An O atom (in C5H7O2; bonded to C, and to Hf of the surface) of reacted acetylacetone (enol) (split into C5H7O2 (on Hf) and H (on O)) on (-111)-oriented monoclinic HfO2 with a hydroxylated surface holding 2.3 terminal OH, 2.3 bridged OH and 2.3 H2O per square nanometre (adsorbed at an areal density of 0.76/nm²) was studied in r2SCAN ΔSCF on r2SCAN+rVV10 geometries (remark: not checked against measurements; other products may be lower), where its core-level O 1s binding-energy shift (relative to O bonded to C in gaseous Hacac) equals -0.83 eV, its initial-state part of the O 1s shift (relative to O bonded to C in gaseous Hacac) equals 0.47 eV and its final-state (screening) part of the O 1s shift (relative to O bonded to C in gaseous Hacac) equals -1.30 eV.